RPBE gives tetragonal Al<sub>3</sub>Ta in I4/mmm (D022 structure, in tension along [100], other stresses relaxed) (remark: not checked against measurements; in r2SCAN an instability sets in before the peak) an engineering tensile strain at the peak stress of 13.8 %. DFT (r2SCAN) predicts that ZrO2 in P21/c (baddeleyite structure, axes a < b < c, β = 99°, in tension along [001], other stresses relaxed) (remark: not checked against measurements; the functionals may not fail in the same way; the crystal gives way abruptly) has an engineering tensile strain at the peak stress of 8.1 %. RPBE gives rhombohedral Ga<sub>2</sub>O<sub>3</sub> in R-3c (corundum-type structure, in tension along [2-1-10], other stresses relaxed) (remark: not checked against measurements; in r2SCAN an instability sets in before the peak) an engineering tensile strain at the peak stress of 10.6 %. DFT (r2SCAN) gives MgAl2O4 in Fd-3m (spinel structure, in tension along [110], other stresses relaxed) (remark: not checked against measurements; in r2SCAN an instability sets in before the peak) an engineering tensile strain at the peak stress of 32.5 %. RPBE predicts that CdTe in F-43m (in tension along [221], other stresses relaxed) (remark: not checked against measurements) has an engineering tensile strain at the peak stress of 15 %. DFT (PBEsol) predicts that tetragonal AlTi in P4/mmm (L10 structure, in tension along [101], other stresses relaxed) (remark: not checked against measurements) has an engineering tensile strain at the peak stress of 13.6 %. RPBE gives Ti2AlN in P63/mmc (MAX-phase structure, in tension along [2-1-10], other stresses relaxed) (remark: not checked against measurements; in r2SCAN an instability sets in before the peak) an engineering tensile strain at the peak stress of 25 %. DFT (PBEsol) predicts that cubic ScAl<sub>3</sub> in Pm-3m (L12 structure, in tension along [211], other stresses relaxed) (remark: not checked against measurements; in r2SCAN an instability sets in before the peak) has an engineering tensile strain at the peak stress of 22.5 %. DFT (r2SCAN) gives tetragonal Al<sub>3</sub>Nb in I4/mmm (D022 structure, in tension along [001], other stresses relaxed) (remark: not checked against measurements; in r2SCAN an instability sets in before the peak) an engineering tensile strain at the peak stress of 25 %. DFT (r2SCAN) gives an ordered alloy with beryllium at a site fraction x = 1/8 on the aluminum sublattice of AlN in P6<sub>3</sub>mc (wurtzite structure, neutral Al7BeN8 cell of symmetry P3m1, in tension along [0001], other stresses relaxed) (remark: not checked against measurements; the cell distorts with no load, and only one orientation of that was followed; earlier instabilities weren't tested) an engineering tensile strain at the peak stress of 16.5 % and a change in the ideal tensile strength from the pure host's of -19.3 %. DFT (PBEsol) gives cubic Pt in Fm-3m (in tension along [100], other stresses relaxed) (remark: not checked against measurements; sensitive to the electronic smearing; in r2SCAN an instability sets in before the peak) an engineering tensile strain at the peak stress of 32.5 %. RPBE gives cubic RhSi in P2<sub>1</sub>3 (B20 structure, in tension along [110], other stresses relaxed) (remark: not checked against measurements; the crystal gives way abruptly) an engineering tensile strain at the peak stress of 8.4 %. DFT (r2SCAN) gives cubic Ni<sub>3</sub>Si in Pm-3m (L12 structure, in tension along [110], other stresses relaxed) (remark: not checked against measurements; in r2SCAN an instability sets in before the peak) an engineering tensile strain at the peak stress of 9.3 %. RPBE gives cubic NaCl in Fm-3m (in tension along [110], other stresses relaxed) (remark: not checked against measurements; in r2SCAN an instability sets in before the peak) an engineering tensile strain at the peak stress of 25 %.